## Ga2Al3P3Se3 in Pmm2
HSEsol results
K0: 61 GPa

## Hf3MgC in Pm-3m
DFT (LDA) results
K0: 149 GPa

## Mg4AsSe2Cl in I4/mmm
PET-OMAD-S (machine-learned potential) results
K0: 53 GPa

## HgZn2O3 in R-3m
DFT-PBEsol results
K0: 140 GPa

## InAl2P2N in P3m1
DFT-PBEsol results
K0: 96 GPa

## ordered NbGa0.5Al1.5 in R-3m
PET-MAD-S 1.6 (machine-learned potential) results
K0: 143 GPa

## ordered Ba0.75Ca0.25Se in Cmmm
DFT-PBEsol results
K0: 42 GPa

## HfMn2Cu2Zn in Imm2
MACE-MPA-0 (machine-learned potential) results
K0: 129 GPa

## Li4Cs2AsSb in Pmm2
DFT-PBEsol results
K0: 18 GPa

## TlNaS in P3m1
DFT-PBEsol results
K0: 18 GPa

## RbBaHgBi in F-43m
DFT-PBEsol results
K0: 23 GPa

## In2ScN3 in Cmc2_1
DFT-PBEsol results
K0: 140 GPa